DFT results

Calculations on Ga₅AlP₄As₂ (space group P3m1) with GGA-PBEsol yield a hole mass (harmonic mean over directions) of 0.197 m_e, a shear modulus (Hill average) of 46.50 GPa, a Young's modulus (Hill average) of 115.1 GPa, an elastic constant C11 of 139.4 GPa and an elastic constant C12 of 42.84 GPa.
With GGA-PBEsol, we obtain for strontium carbonate (space group Imm2) (remark: doubtful) a hole mass (harmonic mean over directions) of 3.536 m_e.
With rVV10, we obtain for As₂Sb₂S₃Se₃ (space group R3m) a hole mass (harmonic mean over directions) of 0.284 m_e.
With r²SCAN, we obtain for LuGaB₂O₆ (space group R-3) a hole mass (harmonic mean over directions) of 1.824 m_e.
Calculations on La2AgP2O (space group C2/m) with optB88-vdW (remark: doubtful: the gap is so narrow that the bands may be inverted) yield a hole mass (harmonic mean over directions) of 0.640 m_e.
With r²SCAN, we obtain for RbHI₂ (space group I4/mcm) (remark: doubtful) a hole mass (harmonic mean over directions) of 0.885 m_e.
Calculations on Cs₂Mg₂SbBi (space group P4mm) with optPBE-vdW yield a hole mass (harmonic mean over directions) of 0.477 m_e.
Calculations on Y2Sc2InN5 (space group Immm) with HLE16 yield a hole mass (harmonic mean over directions) of 0.469 m_e.
With LDA, we obtain for NaHgSbS4 (space group I-4) a hole mass (harmonic mean over directions) of 1.450 m_e.
Calculations on Cd₄SSeTe₂ (space group P-42m) with LMBJ yield a hole mass (harmonic mean over directions) of 0.374 m_e.
With r²SCAN, we obtain for RbScZnBrCl₅ (space group P1) (remark: doubtful) a hole mass (harmonic mean over directions) of 4.460 m_e.
With BLYP, we obtain for SrZrAs₂O₈ (space group C2/m) (remark: doubtful) a hole mass (harmonic mean over directions) of 4.832 m_e.